DFT results

CePt2 (space group Fd-3m)
functional: DFT (r2SCAN)
magnetic moment at the Ce site: 1.01 μB
magnetic moment at the Pt site: -0.05 μB

MnRb3O4 (space group C2)
functional: r2SCAN+U
magnetic moment at the Mn site: 1.56 μB

In2CeLiCl6 (space group C2/m)
functional: r2SCAN+U
magnetic moment at the Ce site: 0.99 μB

PuLiRb2Br6 (space group P21/c)
functional: r2SCAN+U
magnetic moment at the Pu site: 4.80 μB

VNpBaO6 (space group P312)
functional: DFT (r2SCAN)
magnetic moment at the Np site: 1.20 μB
magnetic moment at the V site: 0.69 μB
magnetic moment at the O site: -0.06 μB

IrCeGe (space group Pnma)
functional: DFT (r2SCAN)
magnetic moment at the Ce site: 0.61 μB
magnetic moment at the Ge site: 0.04 μB

PtCo4Mo (space group F-43m)
functional: DFT (r2SCAN)
magnetic moment at the Mo site: -0.75 μB
magnetic moment at the Co site: 1.89 μB

PuPtK2O6 (space group Fm-3m)
functional: DFT (r2SCAN)
magnetic moment at the Pt site: 0.05 μB
magnetic moment at the Pu site: 2.06 μB
magnetic moment at the O site: -0.08 μB

C22H34CoN2O20Zn (space group P-1)
functional: r2SCAN+U+rVV10
magnetic moment at the Co site: 2.61 μB

Co5Mn (space group P-62m)
functional: DFT (r2SCAN)
magnetic moment at the Mn site: 3.39 μB

NpRbCs2F8 (space group I-4m2)
functional: DFT (r2SCAN)
magnetic moment at the Np site: 1.80 μB

MgCo2In5 (space group P42/m)
functional: DFT (r2SCAN)
magnetic moment at the Co site: 0.60 μB